First-principles data

Formula  System  Theory  Remark  Minimum N–Al bond length [Å]  Maximum bond distance r_max(N–Al) [Å]  Substrate–adsorbate bond distance d(N–Al) [Å]
pristine AlN(10-10)  surface N atom (bonded to 3 Al, and to Al of the adsorbate; level with the adsorbate-free surface's top heavy atom) beside intact adsorbed AlMe2Cl, coverage 1.08 × 10¹⁴ cm⁻²  r²SCAN+rVV10  at best metastable, as a reacted form is lower  1.87  1.89  1.82